Task: estimate the PET-MAD-S 1.6 (machine-learned potential) result for ZrKCsF<sub>6</sub> (P312, No. 149) (-1.5% biaxial strain in the (10-10) plane).
Answer: strain energy per atom 0.483 meV per atom and average in-plane stress (tensile positive) -0.236 GPa

Q: What does PBEsol give for ZnHgS2 (Pmn21) (+1.5% biaxial strain in the (001) plane)?
A: The strain energy per atom is 3.254 meV per atom and the average in-plane stress (tensile positive) is 1.541 GPa.

Q: What does r²SCAN+rVV10+SOC give for SbS<sub>2</sub> (C2/m, No. 12) (+1% biaxial strain in the (001) plane, other dimensions held)?
A: The strain energy per atom is 1.451 meV per atom and the average in-plane stress (tensile positive) is 0.971 GPa.

Task: estimate the r²SCAN+D4 result for Sr<sub>2</sub>SiF<sub>8</sub> (C2/m, No. 12) (+1% uniaxial strain along [001]).
Answer: strain energy per atom 0.507 meV per atom and uniaxial stress σ (positive in tension) 1.157 GPa

Task: estimate the r2SCAN result for chalcopyrite-type CuPN<sub>2</sub> (+1.5% uniaxial strain along [110]).
Answer: strain energy per atom 1.584 meV per atom and uniaxial stress σ (positive in tension) 3.809 GPa

Q: What does PBEsol give for scheelite-type zirconium germanate (+1.6% biaxial strain in the (100) plane)?
A: The strain energy per atom is 5.889 meV per atom and the average in-plane stress (tensile positive) is 5.526 GPa.

Q: What does LDA give for open-framework silicon (Si24) (-1.6% uniaxial strain along [010])?
A: The strain energy per atom is 3.098 meV per atom and the uniaxial stress σ (positive in tension) is -2.922 GPa.

Q: What does PET-OMat-S (machine-learned potential) give for K2NiF4-type C2S (+2% biaxial strain in the (100) plane)?
A: The strain energy per atom is 7.913 meV per atom and the average in-plane stress (tensile positive) is 5.639 GPa.

Task: estimate the r2SCAN result for AuCa<sub>2</sub>O<sub>2</sub>Br (R-3m, No. 166) (-4.5% biaxial strain in the (0001) plane).
Answer: strain energy per atom 34.55 meV per atom and average in-plane stress (tensile positive) -6.501 GPa

Task: estimate the r2SCAN result for Zn<sub>2</sub>Mg<sub>3</sub>S<sub>3</sub>Se<sub>2</sub> (R3m, No. 160) (-2.25% uniaxial strain along [1-100], other dimensions held).
Answer: strain energy per atom 3.727 meV per atom and uniaxial stress σ (positive in tension) -2.354 GPa

Task: estimate the PET-OMat-S (machine-learned potential) result for V4Ni (C2/m) (+1.5% biaxial strain in the (001) plane).
Answer: strain energy per atom 4.042 meV per atom and average in-plane stress (tensile positive) 3.438 GPa

Task: estimate the LDA result for zinc-blende ZnS (F-43m) (+4.5% shear strain between [110] and [001]).
Answer: strain energy per atom 6.109 meV per atom and shearing stress 2.318 GPa

Q: What does PBEsol give for wurtz-stannite CdCu<sub>2</sub>SiSe<sub>4</sub> (+4.5% shear strain between [100] and [001])?
A: The strain energy per atom is 3.061 meV per atom and the shearing stress is 0.991 GPa.

Task: estimate the LDA result for Ca<sub>2</sub>RbCl<sub>5</sub> (Immm, No. 71) (+2.4% shear strain between [010] and [100]).
Answer: strain energy per atom 0.418 meV per atom and shearing stress 0.224 GPa

Task: estimate the PBEsol result for digallium pentatelluride (I4/m, No. 87) (+3.6% shear strain between [001] and [110]).
Answer: strain energy per atom 2.152 meV per atom and shearing stress 0.639 GPa

Task: estimate the MACE-MPA-0 (machine-learned potential) result for GaBP<sub>2</sub> (R3m, No. 160) (+1% biaxial strain in the (10-10) plane).
Answer: strain energy per atom 1.885 meV per atom and average in-plane stress (tensile positive) 1.891 GPa